Compound; Space group; Case; Method; Remark; Result
amorphous In-Ga mixed oxide with a molar In-to-Ga ratio of 1:5; -; O atom (neighbours Ga at 1.83 Å (which has 4 O), Ga at 1.88 Å (4 O), Ga at 2.14 Å (5 O)), pristine structure from quench run 2; HSE06 ΔSCF on r²SCAN geometries; "not checked against measurements; a learned potential made the glass"; core-level O 1s binding-energy shift (relative to its element's mean in the defect-free film) 0.12 eV
rocksalt MgO; -; B incorporated on the Mg sublattice, charge +1, atom: O with 1 B at 1.41 Å and 4 Mg at 2.17 to 2.25 Å, 1.4 Å from the defect; r²SCAN ΔSCF; such values missed their lab check; "core-level O 1s binding-energy shift (relative to the perfect crystal) 2.36 eV; initial-state part of the O 1s shift (relative to the perfect crystal) 2.20 eV; final-state (screening) part of the O 1s shift (relative to the perfect crystal) 0.16 eV"
amorphous In-Zn mixed oxide with a molar In-to-Zn ratio of 5:1; -; "O atom (neighbours In at 2.00 Å (which has 4 O), In at 2.03 Å (5 O), In at 2.19 Å (5 O); 3.04 Å from the defect) at an O vacancy (charge +2; the missing O was bonded to 1 In and 2 Zn; nearest metals In at 2.4 Å, Zn at 2.4 Å, Zn at 2.7 Å, In at 3.6 Å and In at 3.7 Å)"; LAK ΔSCF on r²SCAN geometries; "not checked against measurements; a learned potential made the glass; without the cell's charged background, about 0.2 eV higher per unit of positive charge"; core-level O 1s binding-energy shift (relative to its element's mean in the defect-free film) 0.59 eV
wurtzite ZnO; -; Al incorporated on the Zn sublattice, charge +1, atom: O with 1 Al at 1.79 Å and 3 Zn at 2.05 to 2.06 Å, 1.8 Å from the defect; PBEsol ΔSCF on r²SCAN geometries; such values missed their lab check; core-level O 1s binding-energy shift (relative to the perfect crystal) 0.92 eV
Si(001) with an overlayer of HfO2; -; "O atom (bonded to 3 Hf at 2.01 to 2.18 Å; 3.7 Å from the defect's centre; 3.1 Å into the amorphous HfO2 from the interface) at an O vacancy (charge +1; spin moment 1 μB; 0.9 Å into the amorphous HfO2 from the interface) in a stack"; r²SCAN ΔSCF on HSE06 geometries; "atoms' shifts narrowly missed their lab check; one small model of the interface; the mean of any spin-split line"; core-level O 1s binding-energy shift (relative to the same atom without the defect) 0.32 eV
reduced-density amorphous InGaZnO4 (ρ = 4.75 g cm⁻³); -; O atom (neighbours Ga at 1.81 Å (which has 4 O), Ga at 1.85 Å (4 O), Zn at 1.96 Å (4 O)), pristine structure from quench run 5; HSE06 ΔSCF on r²SCAN geometries; "not checked against measurements; a learned potential made the glass"; core-level O 1s binding-energy shift (relative to its element's mean in the defect-free film) 0.36 eV
amorphous HfO2 between W(110) electrodes; -; "O atom (bonded to 1 W at 1.98 Å and 3 Hf at 2.16 to 2.55 Å; 2.2 Å into the amorphous HfO2 from the electrode's outer plane) in a stack"; LAK ΔSCF on r²SCAN geometries; "atoms' shifts narrowly missed their lab check; one small model of the interface; the stack has a lower, rebuilt form; the shift's zero is unsure by a few tenths of an eV"; core-level O 1s binding-energy shift (relative to the mean line 3 to 5.5 Å from the metal in the amorphous HfO2) -0.16 eV
amorphous In-Ga mixed oxide with a molar In-to-Ga ratio of 1:1; -; "hydroxyl's O at interstitial H (charge -1; with two electrons trapped on metals)"; HSE06 ΔSCF on r²SCAN geometries; "a learned potential made the glass; without the cell's charged background, about 0.2 eV higher per unit of positive charge; some sites may ionize in a larger cell; some sites aren't minima in HSE06; most sites include a lasting rearrangement of the glass; most sites are probably less stable than at charge +1"; core-level O 1s binding-energy shift (relative to its element's mean in the defect-free film, mean over the 3 sites where it's bonded to 1 In and 2 Ga) 1.13 eV
Al2O3 on (0001) 4H-SiC; -; "O atom (bonded to 3 Al at 1.78 to 1.84 Å; 5.9 Å into the amorphous Al2O3 from the interface at the Si face (0001) of 4H-SiC) in a stack"; HSE06 ΔSCF; "atoms' shifts narrowly missed their lab check; one small model of the interface"; core-level O 1s binding-energy shift (relative to the mean line inside the amorphous Al2O3) -0.16 eV
a-In–Ga–Zn–O with cation ratio In:Ga:Zn = 3:1:1; -; "O atom (neighbours Zn at 1.96 Å (which has 4 O), Zn at 2.03 Å (4 O), In at 2.22 Å (4 O), In at 2.23 Å (5 O); 2.38 Å from the defect) at interstitial H (charge -1; as H on metal; nearest metals In at 1.9 Å, In at 2.0 Å, In at 2.7 Å, Zn at 2.9 Å and In at 3.2 Å)"; LAK ΔSCF on r²SCAN geometries; "not checked against measurements; a learned potential made the glass; usually not the lowest form at this charge; includes a lasting rearrangement of the glass; without the cell's charged background, about 0.2 eV higher per unit of positive charge"; core-level O 1s binding-energy shift (relative to its element's mean in the defect-free film) -0.31 eV
SiO2/Si(001) system with nitrogen incorporation; -; "O atom (bonded to 2 Si at 1.64 Å with an angle of 134°; 2.7 Å from the defect's centre; 0.2 Å into the amorphous SiO2 from the interface) at a regular Si-Si bond with added H (charge +1; 1.2 Å into the Si from the interface) in a stack"; r²SCAN ΔSCF on HSE06 geometries; "atoms' shifts narrowly missed their lab check; one small model of the interface"; core-level O 1s binding-energy shift (relative to the mean line inside the amorphous SiO2 without the defect) -0.04 eV
a-HfO2/a-SiO2 stack; -; "O atom (bonded to 3 Hf at 2.05 to 2.08 Å; 4.7 Å into the amorphous HfO2 from the interface) in a stack"; HSE06 ΔSCF; "atoms' shifts narrowly missed their lab check; one small model of the interface"; core-level O 1s binding-energy shift (relative to the mean line inside the amorphous HfO2) -0.46 eV
clean (111) surface of iridium; -; O atom (bonded to H, and to 2 Ir of the surface) of intact adsorbed OH, adsorption density 0.98 nm⁻²; r²SCAN ΔSCF on r²SCAN+rVV10 geometries; not checked against measurements; "core-level O 1s binding-energy shift (relative to O bonded to 2 H in gaseous H2O, after adding the adsorbate-free surface's work function) -3.67 eV; initial-state part of the O 1s shift (relative to O bonded to 2 H in gaseous H2O, after adding the adsorbate-free surface's work function) 2.03 eV; final-state (screening) part of the O 1s shift (relative to O bonded to 2 H in gaseous H2O, after adding the adsorbate-free surface's work function) -5.70 eV"
cation-terminated In0.5Ga0.5As(001) capped with Al2O3; -; "O atom (bonded to 3 Al at 1.79 to 1.81 Å; 2.5 Å from the defect's centre; 2.6 Å into the amorphous Al2O3 from the interface) at an O vacancy (charge +2; 3.3 Å into the amorphous Al2O3 from the interface) in a stack"; PBEsol ΔSCF on HSE06 geometries; "atoms' shifts narrowly missed their lab check; one small model of the interface; the alloy is an ordered stand-in"; "core-level O 1s binding-energy shift (relative to the same atom without the defect) 0.86 eV; initial-state part of the O 1s shift (relative to the same atom without the defect) 0.90 eV; final-state (screening) part of the O 1s shift (relative to the same atom without the defect) -0.04 eV"
amorphous In-Zn mixed oxide with a molar In-to-Zn ratio of 1:1; -; "O atom (of a hydroxyl; neighbours Zn at 2.02 Å (which has 4 O), In at 2.19 Å (6 O); H at 0.993 Å; 0.99 Å from the defect) at interstitial H (charge -1; as a hydroxyl; nearest metals Zn at 2.5 Å, Zn at 2.5 Å, Zn at 2.6 Å, In at 2.6 Å and In at 2.6 Å)"; LAK ΔSCF on r²SCAN geometries; "a learned potential made the glass; metals trap two of the electrons, and in HSE06 such forms are almost never as stable as charge +1; without the cell's charged background, about 0.2 eV higher per unit of positive charge"; core-level O 1s binding-energy shift (relative to its element's mean in the defect-free film) 0.56 eV
amorphous In-Ga-Zn oxide (In:Ga:Zn = 2:1:1); -; "O atom (neighbours Ga at 1.92 Å (which has 6 O), In at 2.01 Å (5 O), In at 2.06 Å (4 O); 3.33 Å from the defect) at an O vacancy holding one H (charge -1; as H on metal; the missing O was bonded to 3 In and 1 Zn; nearest metals Zn at 1.9 Å, In at 2.2 Å, In at 2.2 Å, In at 2.8 Å and Zn at 3.5 Å)"; r²SCAN ΔSCF; "not checked against measurements; a learned potential made the glass; it may ionize in a larger cell; metals trap two of the electrons, and in HSE06 such forms are almost never as stable as charge +1; without the cell's charged background, about 0.2 eV higher per unit of positive charge"; core-level O 1s binding-energy shift (relative to its element's mean in the defect-free film) -0.10 eV
alpha-GaN; -; O in an interstitial position, charge 0, atom: O with 1 N at 1.46 Å and 2 Ga at 1.81 to 1.95 Å, part of the defect; r²SCAN ΔSCF; such values missed their lab check; "core-level O 1s binding-energy shift (relative to O on N's site at charge +1) -0.71 eV; initial-state part of the O 1s shift (relative to O on N's site at charge +1) -1.23 eV; final-state (screening) part of the O 1s shift (relative to O on N's site at charge +1) 0.52 eV"
cubic Y2O3; Ia-3, #206; complex of an Y vacancy and F incorporated on the O sublattice, charge -2, on the Y site with 6 O at 2.28 Å, atom: O with 3 Y at 2.13 to 2.24 Å, 2.6 Å from the defect; r²SCAN ΔSCF; such values missed their lab check; "core-level O 1s binding-energy shift (relative to the perfect crystal) -1.27 eV; initial-state part of the O 1s shift (relative to the perfect crystal) -1.27 eV; final-state (screening) part of the O 1s shift (relative to the perfect crystal) 0.00 eV"
am-SiO2 with a surface OH concentration of 4.1 per nm²; -; "O atom (in a molecule with no bond to the surface; bonded to C; one of 6 alike) of intact adsorbed Mo(CO)6, adsorption density 0.69 nm⁻²"; r²SCAN ΔSCF on r²SCAN+rVV10 geometries; "not checked against measurements; one small patch, and a learned potential made the glass; the surface is metastable, as it has a lower form"; "core-level O 1s binding-energy shift (relative to O bonded to C in gaseous hexacarbonylmolybdenum) -0.59 eV; initial-state part of the O 1s shift (relative to O bonded to C in gaseous hexacarbonylmolybdenum) 0.03 eV; final-state (screening) part of the O 1s shift (relative to O bonded to C in gaseous hexacarbonylmolybdenum) -0.62 eV"
amorphous In2O3; -; "O atom (neighbours In at 2.07 Å (which has 5 O), In at 2.23 Å (5 O), In at 2.23 Å (5 O), In at 2.45 Å (6 O); 2.59 Å from the defect) at interstitial H (charge -1; as H on metal; nearest metals In at 1.8 Å, In at 1.9 Å, In at 2.8 Å, In at 2.9 Å and In at 3.5 Å)"; r²SCAN ΔSCF; "not checked against measurements; a learned potential made the glass; usually not the lowest form at this charge; without the cell's charged background, about 0.2 eV higher per unit of positive charge"; core-level O 1s binding-energy shift (relative to its element's mean in the defect-free film) -0.37 eV
diamond-cubic Ge; Fd-3m; C on Ge's site next to interstitial O, at the measured lattice, charge 0, atom: O with 2 Ge at 1.77 to 1.80 Å, part of the defect; r²SCAN ΔSCF; "such values missed their lab check; one k-point can split like atoms by about 0.3 eV"; "core-level O 1s binding-energy shift (relative to interstitial O at charge 0) 0.11 eV; initial-state part of the O 1s shift (relative to interstitial O at charge 0) 0.10 eV; final-state (screening) part of the O 1s shift (relative to interstitial O at charge 0) 0.01 eV"
a-In–Ga–Zn–O with cation ratio In:Ga:Zn = 5:1:6; -; "O atom (of a hydroxyl; neighbours Zn at 2.09 Å (which has 5 O), In at 2.13 Å (6 O); H at 0.978 Å; 0.98 Å from the defect) at interstitial H (charge -1; as a hydroxyl; nearest metals In at 2.5 Å, In at 2.6 Å, Zn at 2.6 Å, Zn at 2.7 Å and In at 2.9 Å)"; HSE06 ΔSCF on r²SCAN geometries; "a learned potential made the glass; it may ionize in a larger cell; metals trap two of the electrons, and in HSE06 such forms are almost never as stable as charge +1; includes a lasting rearrangement of the glass; without the cell's charged background, about 0.2 eV higher per unit of positive charge"; core-level O 1s binding-energy shift (relative to its element's mean in the defect-free film) 0.28 eV
a-In–Ga–Zn–O with cation ratio In:Ga:Zn = 2:2:1; -; O atom (neighbours Ga at 1.84 Å (which has 4 O), Ga at 1.86 Å (4 O), In at 2.27 Å (5 O)), pristine structure from quench run 6; LAK ΔSCF on r²SCAN geometries; "not checked against measurements; a learned potential made the glass"; core-level O 1s binding-energy shift (relative to its element's mean in the defect-free film) 0.24 eV
a-Al2O3/a-InGa3Zn2O8 stack; -; "O atom (bonded to 1 Ga at 1.88 Å, 2 Zn at 1.98 to 2.07 Å and 1 In at 2.23 Å; 6.5 Å into the amorphous InGa3Zn2O8 from the interface) in a stack"; HSE06 ΔSCF; "atoms' shifts narrowly missed their lab check; one small model of the interface"; core-level O 1s binding-energy shift (relative to the mean line inside the amorphous InGa3Zn2O8) 0.63 eV
amorphous Ga-Zn mixed oxide with a molar Ga-to-Zn ratio of 2:1; -; "O atom (neighbours Ga at 1.85 Å (which has 4 O), Ga at 1.87 Å (3 O), Zn at 2.17 Å (6 O); 2.92 Å from the defect) at an O vacancy (charge 0; the missing O was bonded to 2 Ga and 1 Zn; nearest metals Ga at 1.5 Å, Ga at 1.7 Å, Zn at 2.2 Å, Ga at 3.2 Å and Ga at 3.3 Å)"; LAK ΔSCF on r²SCAN geometries; "not checked against measurements; a learned potential made the glass"; core-level O 1s binding-energy shift (relative to its element's mean in the defect-free film) -0.59 eV
Si(100)-p(2×2) (clean, buckled dimers); -; "O atom (bonded to C and Ti; one of 2 alike) of intact adsorbed Ti(OMe)4, adsorption density 0.85 nm⁻²"; PBEsol ΔSCF on r²SCAN+rVV10 geometries; "not checked against measurements; less sure, as electrons probably drifted into a level that the hole pulls down"; core-level O 1s binding-energy shift (relative to O bonded to C and Ti in gaseous Ti(OMe)4) -0.17 eV
TiN(111)/o-Hf0.5Zr0.5O2/TiN(111) capacitor with 5.6 excess O atoms/nm²; -; "O atom (bonded to 1 B at 1.49 Å, 3 Hf at 2.17 to 2.27 Å and 1 Zr at 2.65 Å; bonded to the added B; 2.6 Å into the orthorhombic Hf0.5Zr0.5O2 from the electrode's outer plane that the polarization points towards) at interstitial B (1.6 Å into the orthorhombic Hf0.5Zr0.5O2 from the electrode's outer plane that the polarization points towards) in a stack"; LAK ΔSCF on r²SCAN geometries; "atoms' shifts narrowly missed their lab check; one small model of the interface; the oxide has a head-to-head domain wall; includes a wider rearrangement of the stack; atoms move off their sites; the shift's zero is unsure by a few tenths of an eV"; core-level O 1s binding-energy shift (relative to the mean line 3 to 5.5 Å from the metal in the orthorhombic Hf0.5Zr0.5O2 without the defect) 0.29 eV
am-Al2O3 with a surface OH concentration of 7.2 per nm²; -; "O atom (in C2H4O; bonded to C, and to 2 Al of the surface) of reacted MeCHO (bonded to the surface, from which H2O came loose), adsorption density 0.90 nm⁻²"; r²SCAN ΔSCF on r²SCAN+rVV10 geometries; "not checked against measurements; one small patch, and a learned potential made the glass; the surface is metastable, as it has a lower form; other products may be lower"; "core-level O 1s binding-energy shift (relative to O bonded to C in gaseous MeCHO) -1.50 eV; initial-state part of the O 1s shift (relative to O bonded to C in gaseous MeCHO) 0.34 eV; final-state (screening) part of the O 1s shift (relative to O bonded to C in gaseous MeCHO) -1.84 eV"
monoclinic ZrO2; P21/c, #14; H in an interstitial position, charge +1, atom: O with 1 H at 0.98 Å, 3 Zr at 2.21 to 2.30 Å and 1 O at 2.61 Å, 1.0 Å from the defect; HSE06 ΔSCF on r²SCAN geometries; "such values missed their lab check; r2SCAN's shift here is over 25% off that measured for like bonds"; "core-level O 1s binding-energy shift (relative to the same site in the perfect crystal) 2.48 eV; core-level O 1s binding-energy shift (relative to the mean over O's sites in the perfect crystal) 2.23 eV"
amorphous In-Zn oxide (In:Zn = 1:2); -; "O atom (of a hydroxyl; neighbours In at 2.09 Å (which has 5 O), In at 2.17 Å (6 O); H at 0.980 Å; 0.98 Å from the defect) at interstitial H (charge +1; as a hydroxyl; nearest metals Zn at 2.3 Å, In at 2.6 Å, In at 2.8 Å, In at 2.9 Å and Zn at 3.2 Å)"; HSE06 ΔSCF on r²SCAN geometries; "a learned potential made the glass; without the cell's charged background, about 0.2 eV higher per unit of positive charge"; core-level O 1s binding-energy shift (relative to its element's mean in the defect-free film) 1.42 eV
amorphous In-Ga-Zn oxide (In:Ga:Zn = 1:1:2); -; "O atom (neighbours Ga at 1.86 Å (which has 4 O), Zn at 1.97 Å (4 O), In at 2.04 Å (5 O); 3.13 Å from the defect) at an O vacancy (charge 0; the missing O was bonded to 1 In and 2 Ga; nearest metals Ga at 1.5 Å, Ga at 1.6 Å, In at 2.3 Å, Zn at 3.1 Å and Ga at 3.4 Å)"; LAK ΔSCF on r²SCAN geometries; "not checked against measurements; a learned potential made the glass"; core-level O 1s binding-energy shift (relative to its element's mean in the defect-free film) 0.09 eV
a-In–Ga–Zn–O with cation ratio In:Ga:Zn = 3:1:2; -; "O atom (of a hydroxyl; neighbours In at 2.21 Å (which has 6 O), In at 2.21 Å (5 O), In at 2.21 Å (6 O); H at 0.999 Å; 1.0 Å from the defect) at interstitial H (charge +1; as a hydroxyl; nearest metals Ga at 2.4 Å, In at 2.6 Å, In at 2.6 Å, Zn at 2.7 Å and In at 2.8 Å)"; LAK ΔSCF on r²SCAN geometries; "a learned potential made the glass; without the cell's charged background, about 0.2 eV higher per unit of positive charge"; core-level O 1s binding-energy shift (relative to its element's mean in the defect-free film) 1.34 eV